According to rVV10, NbSe3TeW (P3m1, no. 156) (remark: doubtful: the average over energy may be far from the value at the Fermi level itself, and can even change the other way) has a density of states within about 0.4 eV of the Fermi level of 0.471 states/eV per atom.
According to PBE, Bi substituting for Pb in PbF2 (Immm) (under +1.6% of biaxial strain in the (110) plane, 1 in 8) (remark: doubtful) has a net spin moment of the cell of 0.269 μB and a largest spin moment on one atom of 0.033 μB.